Computed values

r²SCAN molecular dynamics gives the recoil ejection of GeH2 from the surface of H/Si0.5Ge0.5(100)-(2×1) (1 H per dimer atom) + HF (0.8 nm⁻²) (kick along the outward normal to the group GeH2 as a whole, which has 1 Ge-Si and 1 Ge-Ge bonds to the surface and whose Ge lies 1.38 Å below the highest atom, 1.22 nm² cell at 0 K, one trajectory after a recoil of 5.391 eV) a height gain of the GeH2 after 14.8 fs of 0.54 angstrom, a height gain of the GeH2 after 29.8 fs of 1.01 angstrom, a height gain of the GeH2 after 50.8 fs of 1.51 angstrom, a height gain of the GeH2 after 85.3 fs of 2.01 angstrom, a height gain of the GeH2 after 154.3 fs of 2.51 angstrom and a height gain of the GeH2 after 289.3 fs of 3 angstrom.